First-principles data

Within DD-r2SCANH, Ca2ZrTiO6 in P4/mmm is found to have a strong-absorption onset (α = 10 μm⁻¹) of 5.187 eV, a reflectance (589 nm) of 12.04 %, a n(589 nm) of 2.063, an extinction coefficient at 589 nm of 0.000, a n(193 nm) of 2.296 and an extinction coefficient at 193 nm of 1.221.
GaIn$_2$N$_3$ in Imm2, orthorhombic was studied in DFT-r2SCAN, where its strong-absorption onset (α = 10 μm⁻¹) equals 2.203 eV, its reflectance (589 nm) equals 20.12 %, its n(589 nm) equals 2.535, its extinction coefficient at 589 nm equals 0.445, its n(193 nm) equals 2.254 and its extinction coefficient at 193 nm equals 1.316.